DFT results

[PBEsol ΔSCF on r2SCAN+rVV10 geometries] dried a-SiO2 with strained, exposed Si atoms and 1.4 free OH groups per nm², surface Si atom (bonded to 3 O, and to C of the adsorbate; 1.3 Å below the adsorbate-free surface's top heavy atom) beside reacted hexafluorobutadiene (inserted into a surface Si-O bond), adsorbed at an areal density of 0.69/nm² (remark: its lab check passed, but had no case like this; one small patch, and a learned potential made the glass; the surface is metastable, as it has a lower form; other products may be lower): core-level Si 2p3/2 binding energy (from the vacuum level of the adsorbate-free surface, calibrated to one measured line) = 108.43 eV, core-level Si 2p3/2 binding-energy shift (relative to the substrate's own line) = -0.14 eV
[r2SCAN ΔSCF on r2SCAN+rVV10 geometries] bare Si(100), with buckled dimers (p(2×2)), Si atom (in SiH3; bonded to 3 H, and to Si of the surface) of reacted SiH4 (split into SiH3 (on Si) and H (on Si)), coverage 0.85 per nm² (remark: its lab check passed, but had no case like this; other products may be lower): core-level Si 2p3/2 binding energy (from the vacuum level of the adsorbate-free surface, calibrated to one measured line) = 105.26 eV, core-level Si 2p3/2 binding-energy shift (relative to the substrate's own line) = 1.01 eV, initial-state part of the Si 2p3/2 shift (relative to the substrate's own line) = -0.15 eV, final-state (screening) part of the Si 2p3/2 shift (relative to the substrate's own line) = 1.16 eV
[r2SCAN ΔSCF on r2SCAN+rVV10 geometries] clean (010) face of orthorhombic NiSi (Pnma, shortest axis b), Si atom (bonded to 4 Cl, and to Si of the surface) of intact adsorbed SiCl4, adsorbed at an areal density of 0.89/nm² (remark: its lab check passed, but had no case like this; the thin slab distorts; the surface is metastable, as it has a lower form; at best metastable, as a reacted form is lower): core-level Si 2p3/2 binding energy (from the Fermi level, calibrated to one measured line) = 101.96 eV, core-level Si 2p3/2 binding-energy shift (relative to the substrate's own line) = 2.39 eV, initial-state part of the Si 2p3/2 shift (relative to the substrate's own line) = 1.96 eV, final-state (screening) part of the Si 2p3/2 shift (relative to the substrate's own line) = 0.43 eV
[PBEsol ΔSCF on r2SCAN+rVV10 geometries] adsorbate-free CoSi2(111) cut to expose an intact Si-Co-Si sandwich layer, Si atom (in CH3Cl2Si; bonded to C and 2 Cl, and to Co of the surface) of reacted SiMeCl3 (split into CH3Cl2Si (on Co and Si) and Cl (on Co and Si)), adsorbed at an areal density of 0.91/nm² (remark: its lab check passed, but had no case like this; other products may be lower): core-level Si 2p3/2 binding energy (from the Fermi level, calibrated to one measured line) = 101.05 eV, core-level Si 2p3/2 binding-energy shift (relative to the substrate's own line) = 1.47 eV
[HSE06 ΔSCF on r2SCAN+rVV10 geometries] bare β-Si3N4(0001), surface Si atom (bonded to 3 N, and to S of the adsorbate; 0.3 Å below the adsorbate-free surface's top heavy atom) beside intact adsorbed EtSH, coverage 0.67 per nm² (remark: its lab check passed, but had no case like this; the surface is metastable, as it has a lower form; at best metastable, as a reacted form is lower): core-level Si 2p3/2 binding energy (from the vacuum level of the adsorbate-free surface, calibrated to one measured line) = 106.93 eV, core-level Si 2p3/2 binding-energy shift (relative to the substrate's own line) = 0.12 eV
[r2SCAN ΔSCF on r2SCAN+rVV10 geometries] pristine C54 TiSi2(001), surface Si atom (bonded to 4 Ti and 3 Si, and to Si of the adsorbate; level with the adsorbate-free surface's top heavy atom) beside reacted SiH2(NHtBu)2 (split into C8H21N2Si (on Si and Ti) and H (on Si)), adsorbed at an areal density of 0.64/nm² (remark: its lab check passed, but had no case like this; the thin slab distorts; the surface is metastable, as it has a lower form; other products may be lower): core-level Si 2p3/2 binding energy (from the Fermi level, calibrated to one measured line) = 99.22 eV, core-level Si 2p3/2 binding-energy shift (relative to the substrate's own line) = 0.24 eV, initial-state part of the Si 2p3/2 shift (relative to the substrate's own line) = 0.24 eV, final-state (screening) part of the Si 2p3/2 shift (relative to the substrate's own line) = 0.00 eV
[r2SCAN ΔSCF on r2SCAN+rVV10 geometries] bare α-Al2O3(0001), Si atom (in CH3Cl2Si; bonded to C and 2 Cl, and to O of the surface) of reacted SiMeCl3 (split into CH3Cl2Si (on Al and O) and Cl (on Al)), coverage 0.73 per nm² (remark: its lab check passed, but had no case like this; other products may be lower): core-level Si 2p3/2 binding energy (from the vacuum level of the adsorbate-free surface, calibrated to one measured line) = 108.05 eV